First-principles data

crystal & case & functional & remark & result \\
\hline
gaseous CF3CF=CHF & name: (Z)-1,2,3,3,3-pentafluoropropene & CCSD(T)//ωB97X-D3(BJ) & the ion is twisted about the double bond; the ion is at best metastable & electron affinity E(optimized neutral) − E(optimized anion) -0.15 eV \\
hydroxylated (-111)-oriented monoclinic HfO2 surface with 2.3 × 10¹⁴ terminal and 2.3 × 10¹⁴ bridging OH per cm² & band of the O-H stretch of OH bonded to Hf (one mode per cell) at the reacting site after the step (O)2HfCl2* + H2O → (O)2HfCl(OH)* + HCl (earlier: HfCl4 binds at O-H and loses Cl as HCl, then the grafted group loses Cl as HCl to another O-H), supercell cross-section 1.3 nm² & rev-vdW-DF2 & such values missed their lab check in r2SCAN+rVV10; the product may have lower forms & harmonic frequency 3682 1/cm \\